PtSi (Fm-3m) (at 12 GPa) was studied in DFT-LDA, where its calculated band gap equals 0.00 eV. Measurements on PtSi (B31, Pnma) at ambient pressure find a band gap of 0 eV (a metal, no gap).
HfSnSe$_{4}$ (#164) (+0.8% biaxial strain in the (0001) plane) was studied in PBE+D3(BJ), where its lattice constant a equals 3.803 Å, its lattice constant c equals 12.12 Å, its density equals 6.705 g/cm³, its mean distance to the nearest neighbour equals 2.702 Å, its shortest distance from Sn to its first shell of neighbours equals 2.719 Å and its longest distance from Sn to its first shell of neighbours equals 2.719 Å.
Y$_{3}$GeN$_{3}$O$_{2}$ (#42) (+1.5% biaxial strain in the (001) plane, other dimensions held) was studied in GGA-PBEsol, where its calculated band gap equals 2.30 eV.
Within GGA-PBEsol, LiCuGa$_{2}$Se$_{4}$ (#82) is found to have a volume of 22.4 Å³/atom.